Simulation summary

| Formula | Symmetry | System | Functional | Result |
|---|---|---|---|---|
| Na4AgI5 | R-3m | neutral I vacancy (site 1 of 3), 30-atom cell | r2SCAN+rVV10 | total spin magnetic moment of the cell 1 μB; maximum atom-resolved spin moment 0.031 μB |
| SnCo<sub>2</sub>Zr<sub>2</sub> | Cmmm | (110) surface, thickness t = 3.7 Å | DFT-r2SCAN | specific surface energy 1.9 J/m² |